{"compound": "Pd5BiSe2", "space_group": "I4/mmm", "system": "2D sheet, 2 layers thick", "method": "r²SCAN+D3(BJ)", "work function [eV]": 4.82}